{"formula": "As2Pb3", "sg": "No. 166", "xc": "r2SCAN", "volumetric mass density [g cm⁻³]": 8.69, "cohesive energy (E_coh) [eV per atom]": 2.95, "Fermi-level density of states [per eV per atom]": 0.151}
{"formula": "Lu5Zn2N5", "sg": "I4/mmm", "xc": "r²SCAN+rVV10", "volumetric mass density [g cm⁻³]": 11.12, "energy relative to competing phases [meV/atom]": 49, "cohesive energy (E_coh) [eV per atom]": 5.94, "Fermi-level density of states [per eV per atom]": 0.12}
{"formula": "KCd4P3", "sg": "P4/mmm", "xc": "r2SCAN", "volumetric mass density [g cm⁻³]": 4.84, "energy relative to competing phases [meV/atom]": 50, "cohesive energy (E_coh) [eV per atom]": 2.17}
{"formula": "delafossite CuO2Y", "sg": "No. 166", "xc": "r2SCAN", "volumetric mass density [g cm⁻³]": 5.00, "energy relative to competing phases [meV/atom]": 19, "cohesive energy (E_coh) [eV per atom]": 6.02}
{"formula": "enargite AsCu3S4", "xc": "r²SCAN+rVV10", "volumetric mass density [g cm⁻³]": 4.58, "energy relative to competing phases [meV/atom]": 25, "cohesive energy (E_coh) [eV per atom]": 3.76, "lab value": "density 4.4 g/cm³ (enargite, mineral, specific gravity)"}
{"formula": "PdGe2Se2", "sg": "R-3", "xc": "r²SCAN+rVV10", "volumetric mass density [g cm⁻³]": 6.32, "energy relative to competing phases [meV/atom]": 70, "cohesive energy (E_coh) [eV per atom]": 3.89, "Fermi-level density of states [per eV per atom]": 0.14}
{"formula": "AgO6SbW", "sg": "No. 46", "xc": "r2SCAN", "volumetric mass density [g cm⁻³]": 6.21, "energy relative to competing phases [meV/atom]": 30, "cohesive energy (E_coh) [eV per atom]": 5.02}
{"formula": "BeZr", "sg": "No. 63", "xc": "r2SCAN", "volumetric mass density [g cm⁻³]": 5.12, "energy relative to competing phases [meV/atom]": 64, "cohesive energy (E_coh) [eV per atom]": 4.83, "Fermi-level density of states [per eV per atom]": 0.74}
{"formula": "BrClCuLi", "sg": "No. 160", "xc": "r²SCAN+D4", "volumetric mass density [g cm⁻³]": 3.60, "energy relative to competing phases [meV/atom]": 52}
{"formula": "La3SbSe3Sr", "sg": "No. 221", "xc": "r²SCAN+rVV10", "volumetric mass density [g cm⁻³]": 5.88, "energy relative to competing phases [meV/atom]": 23, "cohesive energy (E_coh) [eV per atom]": 5.28, "Fermi-level density of states [per eV per atom]": 0.39}
{"formula": "Ge2As2Se5", "sg": "P-3m1", "xc": "optB86b-vdW", "volumetric mass density [g cm⁻³]": 5.59, "energy relative to competing phases [meV/atom]": 8}
{"formula": "HRhV3", "sg": "No. 38", "xc": "r²SCAN+rVV10", "volumetric mass density [g cm⁻³]": 7.58, "energy relative to competing phases [meV/atom]": 102, "cohesive energy (E_coh) [eV per atom]": 4.82, "Fermi-level density of states [per eV per atom]": 0.58}